DFT results

Q: What does rev-vdW-DF2 give for SiH3SiH2SiH2 on Si-terminated Mo3Si(110) with 3.7 preadsorbed N(CH3)2 per nm² (1.35 nm² surface supercell) (remark: the layer rearranges into a higher form than its reference, and a lower one may exist; the search may have missed a lower arrangement of the layer)?
A: The nearest-neighbour distance from adsorbate Si to surface Si is 2.30 Å, the d(Si_ads–Mo_surf), shortest is 2.49 Å, the d(H_ads–Mo_surf), shortest is 1.84 Å, the longest Si-H bond length in the adsorbate is 1.70 Å and the longest intra-adsorbate Si-Si bond length is 2.67 Å.

Task: estimate the rev-vdW-DF2 result for SiH3SiHSiH3 on iPr-amd-precovered Ni/Si-terminated NiSi(111) (1.3 iPr-amd/nm²) (1.54 nm² cell, iPr-amd: N,N'-diisopropylacetamidinate) (remark: an adsorbed state may be short-lived).
Answer: nearest-neighbour distance from adsorbate Si to surface Si 2.37 Å, longest Si-H bond length in the adsorbate 1.51 Å and Si-Si bond length of the adsorbed species 2.36 Å